According to HSE06, LaGdO₂Se [#156] has a net spin moment of 1.4 Bohr magnetons per atom.
According to r2SCAN, MnVN₂Br₂ [#187] (+1.5% biaxial strain in the (0001) plane) has a net spin moment of 1.0 Bohr magnetons per atom.
At the PBEsol level, HfWFe₂ intermetallic [#47] (on the lattice of HfWRu2) shows a net spin moment of 0.6 Bohr magnetons per atom.
At the LDA level, TiVO₄ (titanium vanadium oxide) [#65] (-2.4% biaxial strain in the (100) plane) shows a net spin moment of 0.2 Bohr magnetons per atom.
At the PBEsol level, Sr₂RuNbO₆ (strontium ruthenium niobium oxide) [#123] (+1% uniaxial strain along [001]) shows a net spin moment of 0.1 Bohr magnetons per atom.
According to PBEsol, AlBiFe₂O₆ (aluminum bismuth iron oxide) [#12] (on the lattice of ScBiFe2O6) has a net spin moment of 0.3 Bohr magnetons per atom.
At the r2SCAN level, Sr5Mn2BiO10 [I4/mmm] shows a net spin moment of 0.4 Bohr magnetons per atom.
According to LDA, Ni₂FeCo intermetallic [#25] has a net spin moment of 1.4 Bohr magnetons per atom.
According to HSE06, NaMnAs [P4/nmm] has a net spin moment of 0.0 Bohr magnetons per atom.
According to PBE, La₅Fe₂Co₁₇ intermetallic [#166] has a net spin moment of 1.1 Bohr magnetons per atom.
According to LAK, Hf₂Ru₂VN₅ (hafnium ruthenium vanadium nitride) [#139] has a net spin moment of 0.1 Bohr magnetons per atom.
According to PBEsol, RuCo₂ intermetallic [#164] (remark: not the ground state) has a net spin moment of 0.9 Bohr magnetons per atom.
At the PBE+U level, Mn₃SO₆ [#146] shows a net spin moment of 0.5 Bohr magnetons per atom.
According to HSE06, CrPS3 [C2/m] has a net spin moment of 0.6 Bohr magnetons per atom.
At the HSE06 level, a free-standing 2D crystal of TiCrCl₆ (titanium chromium chloride) shows a net spin moment of 0.5 Bohr magnetons per atom.
According to rSCAN, a sheet of FeRhO4 has a net spin moment of 0.5 Bohr magnetons per atom.